Simulation summary

FexMn1−xB4 (x = 0.25) in #58, random solid solution by r²SCAN -> mean sizes of spin moments in atomic spheres (Fe) 0.12 μB, mean sizes of spin moments in atomic spheres (Mn) 0.68 μB
LuNb0.65Ta0.35O4 in C2/c, random alloy by HSE06 -> theoretical band gap 5.3 eV
Y3CuGeSe7 in #173, selenium vacancy (V_Se), on the 6c site with fractional coordinates (0.09, 0.57, 0.75) by r2SCAN with HSE06 band edges (remark: further charges may be stable) -> transition level above valence band (+2/0) 0.58 eV, transition level below conduction band (+2/0) 1.48 eV
CdGaSbSe in #160, fluorine dopant on a selenium site (F_Se), at the allowed chemical potentials that minimize its formation energy by r2SCAN+rVV10 with HSE06 band edges -> formation energy with Fermi level in mid gap 1.29 eV